Calculations on an N vacancy close to the Si$_{3}$N$_{4}$/GaN interface for the two polar orientations of GaN (interface 2 between GaN (N face, (000$\bar{1}$)) and amorphous Si$_{3}$N$_{4}$, 1.8 Å into the Si$_{3}$N$_{4}$, 3 Si nearest neighbours) with TASK (remark: one site in one model; the same calculation in HSE06 missed its lab check) yield a transition level above valence band of GaN (+2/+1) of 1.41 eV and a transition level above valence band of GaN (+1/-1) of 2.11 eV.